Simulation summary

amorphous HfO2 with 6.7 OH per nm², reaction O-H* + AlMe2(OiPr) → O-AlMe(OiPr)* + CH4 (AlMe2(OiPr) = isopropoxodimethylaluminium), 1.19 nm² cell
functional: r2SCAN+rVV10
remark: one patch of a glass that a learned potential made
length of the Al-O bond created by the reaction, measured in the product: 1.84 Å

a-Al₂O₃ with an OH site density of 7.2 sites/nm², reaction OH* + Hacac → acac* + H2O (Hacac = acetylacetone (enol)), supercell area of 1.11 nm²
functional: r2SCAN+rVV10
remark: one patch of a glass that a learned potential made; other bonds change too; the slab has a lower form
length of the Al-O bond created by the reaction, measured in the product: 1.80 Å